Simulation summary

[r2SCAN] magnesium mercury sulfide MgHg₃S₄ in P3m1: volume = 25.2 Å³ per atom
[BEEF-vdW] SiGe₇ in I4̄2m: volume = 23.7 Å³ per atom
[PBEsol] intermetallic NbNiSn in P6₃/mmc: volume = 16.0 Å³ per atom
[PBEsol] potassium hexahydridosilicate in Fm3̄m: volume = 12.4 Å³ per atom